Simulation summary

Q: What does DFT-r2SCAN give for HfZr2Ni4Bi4 (I-42m)?
A: The K_0 is 105 GPa.